{"formula": "N dangling bond (backed by two Si) with added H near the interface of SiO2 on Si3N4 (model 2)", "case": "depth in a-Si3N4 = 1.6 Å, relative to interface 2", "xc": "r2SCAN", "remark": "one site in one model; one charge is only metastable; the glass itself may hold the carrier; a lower structure may be missing; the carrier is trapped on other atoms nearby; the same calculation in HSE06 missed its lab check", "Fermi level above the amorphous Si3N4 VBM at which charge states +1 and 0 have equal formation energy [eV]": -0.46}